First-principles data

Compound	Symmetry	Functional	Result
CaPt3P	P4/nmm	r²SCAN	average volume of calcium atoms by Bader partitioning 12.4 Å3; average volume of platinum atoms by Bader partitioning 20.6 Å3; average volume of phosphorus atoms by Bader partitioning 13.8 Å3
AgNbS3	P-1	r2SCAN+rVV10 shifted to the HSE06 gap	refractive index n for 589 nm light polarised nearly normal to the b–c plane 3.10; n(589 nm) at 36° from c 3.54; index of refraction at 33° to the b-axis for a wavelength of 589 nm 3.64
CoAl2TeO8	Cmmm	HSE06	highest Co on-site moment magnitude within atom-centered spheres 0.79 Bohr magnetons
BaPdF6	R-3m	r²SCAN	average volume of barium atoms by Bader partitioning 22.9 Å3; average volume of palladium atoms by Bader partitioning 10.4 Å3; average volume of fluorine atoms by Bader partitioning 13.8 Å3
Sr2CaPd3Sb4	P-4m2	r2SCAN+rVV10	plasma frequency ωp 3.00 eV; Fermi velocity vF (rms) 4.25 ×10⁵ m/s; product of electrical resistivity ρ and carrier mean free path λ 25.1 ×10⁻¹⁶ Ω m²; ωp,min 1.68 eV; largest principal value of ωp 3.48 eV; best-axis ρλ 19.3 ×10⁻¹⁶ Ω m²
Y2N	R-3m	r2SCAN+rVV10	plasma frequency ωp 2.36 eV; Fermi velocity vF (rms) 3.66 ×10⁵ m/s; product of electrical resistivity ρ and carrier mean free path λ 33.5 ×10⁻¹⁶ Ω m²; ωp,min 0.45 eV; largest principal value of ωp 2.87 eV; best-axis ρλ 22.7 ×10⁻¹⁶ Ω m²
Yb3Ge5	P-62m	r²SCAN	elastic constant C11 115 GPa; elastic constant C12 25.6 GPa; elastic constant C13 30.3 GPa; elastic constant C33 127 GPa; elastic constant C44 51.3 GPa
PuMnGe	P63/mmc	r²SCAN	volume per atom 19.5 Å3/atom